Simulation summary

Calculations on the gas-phase dissociative electron attachment e⁻ + ZnMe(CH2Ph) → Zn(CH2Ph)⁻ + CH3 with B2GP-PLYP-D3(BJ)//ωB97X-D3(BJ) (remark: not checked against measurements) yield a thermochemical threshold Eth(0 K) of 1.67 eV. Calculations on the gas-phase dissociative electron attachment e⁻ + AsHMe → AsMe + H⁻ with r2SCAN-D4//ωB97X-D3(BJ) (remark: not checked against measurements) yield a thermochemical threshold Eth(0 K) of 2.20 eV. Calculations on the gas-phase dissociative ionization e⁻ + GeF(OH)2 → Ge(OH)2 + F⁺ + 2 e⁻ with B2GP-PLYP-D3(BJ)//ωB97X-D3(BJ) (remark: not checked against measurements) yield a thermochemical threshold Eth(0 K) of 20.47 eV. With r2SCAN-D4//ωB97X-D3(BJ), we obtain for ion-pair production in the gas phase (e + IrO2Cl2 → IrOCl2⁺ + O⁻ + e) (remark: not checked against measurements) a thermochemical threshold Eth(0 K) of 11.62 eV. With r2SCAN-D4//ωB97X-D3(BJ), we obtain for the gas-phase dissociative ionization e⁻ + Hnacnac → CH3NHCCHC(CH3)NCH3 + CH3⁺ + 2 e⁻ (parent molecule: N,N'-dimethyl-2,4-pentanediimine (enamine)) a thermochemical threshold Eth(0 K) of 14.12 eV. Calculations on the gas-phase dissociative ionization e⁻ + Bi(OtBu) → Bi⁺ + OtBu + 2 e⁻ with ωB97M-V//ωB97X-D3(BJ) (remark: not checked against measurements; an atom's spin-orbit lowering may be too small) yield a thermochemical threshold Eth(0 K) of 9.53 eV. Calculations on the gas-phase ion-pair formation e⁻ + Rh(CNMe) → Rh⁺ + CNMe⁻ (as loosely held pieces) + e⁻ (CNMe: methyl isocyanide) with ωB97M-V//ωB97X-D3(BJ) (remark: not checked against measurements; an atom's spin-orbit lowering may be too small) yield a thermochemical threshold Eth(0 K) of 9.45 eV. Calculations on the gas-phase dissociative ionization e⁻ + Si(O)H2 → SiH2⁺ + O + 2 e⁻ with ωB97M-V//ωB97X-D3(BJ) (remark: not checked against measurements) yield a thermochemical threshold Eth(0 K) of 15.24 eV. Calculations on ion-pair production in the gas phase (e + WO2 → WO⁺ + O⁻ + e) with B2GP-PLYP-D3(BJ)//ωB97X-D3(BJ) (remark: not checked against measurements) yield a thermochemical threshold Eth(0 K) of 13.39 eV. With ωB97M-V//ωB97X-D3(BJ), we obtain for dissociative ionization of gaseous VS by electron impact to give V + S⁺ + 2 e⁻ (remark: not checked against measurements; a ground state's spin is unsure) a thermochemical threshold Eth(0 K) of 14.49 eV. With PBE0-D3(BJ)//ωB97X-D3(BJ), we obtain for the gas-phase dissociative ionization e⁻ + BMe2(NMe3) → BMe(NMe3)⁺ + CH3 + 2 e⁻ (remark: not checked against measurements) a thermochemical threshold Eth(0 K) of 8.89 eV. With CCSD(T)//ωB97X-D3(BJ), we obtain for the gas-phase dissociative electron attachment e⁻ + iPrNH2 → (CH3)2CNH2⁻ + H (parent molecule: isopropylamine) (remark: not checked against measurements) a thermochemical threshold Eth(0 K) of 4.04 eV.